Calculations on an In atom (bonded to 6 O at 2.13 to 2.25 Å) in a-In-Zn-O (cation ratio In:Zn = 5:1) (pristine, quenched model 5) with LAK on r2SCAN geometries (remark: such values missed their lab check, which had only other elements; a learned potential made the glass) yield a ¹¹⁵In quadrupole coupling C_Q (eQV_zz/h) of -97 MHz.
With PBEsol, we obtain for the bcc Mo Σ13 (510)[001] symmetric tilt grain boundary containing Sb (1 solute atom per 0.76 nm²) (remark: only its sign in r2SCAN was checked against measurements) a change in Griffith work of interfacial separation per solute atom (Rice-Wang, negative if embrittling), solute kept at the site where cleavage finds it of -1.91 eV.
With LAK with a full core hole on r2SCAN geometries, we obtain for an O atom (neighbours Ga at 1.84 Å (which has 4 O), Ga at 1.90 Å (4 O), Ga at 1.93 Å (4 O); 3.87 Å from the defect) at an O vacancy (charge +2; the missing O was bonded to 2 In and 1 Ga; nearest metals Ga at 2.2 Å, In at 2.5 Å, Ga at 2.5 Å, In at 2.9 Å and In at 3.5 Å) in amorphous In-Ga oxide (In:Ga = 1:2) (remark: such values missed their lab check; a learned potential made the glass) a defect-induced shift of the same atom's O K-edge onset of 0.54 eV and a centre-of-gravity shift of the O K-edge absorption spectrum with respect to the same atom in the defect-free cell of -0.09 eV.
Calculations on the gas-phase reaction GeCl4 + HN(CH3)2 → GeCl3N(CH3)2 + HCl with PBE0-D3(BJ)//ωB97X-D3(BJ) (remark: the same calculation in ωB97M-V missed its lab check on activation energies; the saddle lies below the separated products) yield an enthalpy barrier at 298 K with respect to the free reactants on the singlet potential energy surface of 17.4 kJ mol⁻¹.
With HSE06, we obtain for a substitutional vanadium impurity at the silicon site in beta-Si3N4 (charge 0, spin 1/2, about Cs symmetry, nucleus: N with 2 Si at 1.72 Å and 1 V at 1.87 Å, 1.87 Å from the atom with the most spin) an a_iso(¹⁴N) of -4.06 MHz, a ¹⁴N dipolar HFCC A_dip (A∥ = A_iso + 2A_dip) of 1.82 MHz, a ¹⁴N nuclear quadrupole coupling constant of -1.67 MHz, an asymmetry parameter of the electric-field-gradient (EFG) tensor of 0.64, a Voronoi spin population of the atom of 0.025 electrons and an integrated s spin density inside the atomic PAW sphere of -0.001 electrons.
Calculations on cleavage along a (100) plane doped with Ca at Cu sites in Cu [No. 225] (3.92 Ca atoms/nm² (1 per 4 primitive surface cells), charge-neutral supercell, cleaved between atomic layers 1.79 Å apart) with r2SCAN yield a cleavage stress σ at an opening of 2.2 Å (unrelaxed) of 4.29 GPa.
With HSE06 on r2SCAN geometries, we obtain for a Ga atom (bonded to 4 O; 3.62 Å from the defect) at an O vacancy holding one H (charge +1; as H on metal; the missing O was bonded to 3 In and 1 Ga; nearest metals In at 2.3 Å, In at 2.4 Å, Ga at 2.4 Å, In at 2.5 Å and Ga at 2.8 Å) in non-crystalline In–Ga–Zn oxide with [In]:[Ga]:[Zn] = 2:3:1 (remark: such values missed their lab check; a learned potential made the glass) a ⁷¹Ga QCC (C_Q) of 15.8 MHz.
With r2SCAN, we obtain for an O atom (bonded to 1 Ga and 2 Zn; 3.11 Å from the defect) at an O vacancy holding one H (charge -1; as H on metal; the missing O was bonded to 2 In, 1 Ga and 1 Zn; nearest metals In at 1.8 Å, In at 2.2 Å, Ga at 2.4 Å, Zn at 2.8 Å and Zn at 3.4 Å) in amorphous In-Ga-Zn oxide (In:Ga:Zn = 2:1:3) (remark: such values missed their lab check; a learned potential made the glass; it may ionize in a larger cell; metals trap two of the electrons, and in HSE06 such forms are almost never as stable as charge +1; includes a lasting rearrangement of the glass) a ¹⁷O NMR quadrupolar coupling parameter C_Q of 3.12 MHz and an EFG tensor asymmetry of 0.49.